| formula | system | method | remark | result |
|---|---|---|---|---|
| monoclinic HfO$_{2}$(001), hydroxylated, with 7.6 bridging OH groups per square nanometre | etch step *Hf + *OH + HF(g) + NH3(g) → *Hf-F + H2O(g) + NH3(g) (HF turning OH into H2O, with NH3 as the proton's relay), lateral cell area of 1.06 nm² | rev-vdW-DF2//r2SCAN+rVV10 | not checked against measurements; a better way to the gas may need less; the product is barely a minimum | combined desorption energy of the two gas-phase products 1.89 eV |
| zinc-blende ZnS(110) with H$_{2}$S at 1:1 to the top-layer Zn, one third of it dissociated into SH and H | etch step *Zn + *SH + HCl(g) + H2O(g) → *Zn-Cl + H2O(g) + H2S(g) (HCl turning SH into H2S, with H2O as the proton's relay), lateral cell area of 1.22 nm² | ωB97M-V//r2SCAN+rVV10 | not checked against measurements; includes a rearrangement after desorption; the reference surface relaxed to a lower form | combined desorption energy of the two gas-phase products -0.12 eV |
| hydroxylated wz-ZnO(0001) with 5.6 bridging OH per nm² | etch step *Zn + *OH + HF(g) + NH3(g) → *Zn-F + H2O(g) + NH3(g) (HF turning OH into H2O, with NH3 as the proton's relay), periodic slab with a lateral area of 1.08 nm² | HSE06-D3(BJ)//r2SCAN+rVV10 | not checked against measurements; a better way to the gas may need less; the polar slab has an unscreened field | E$_{des}$ (both gaseous products together) 1.93 eV |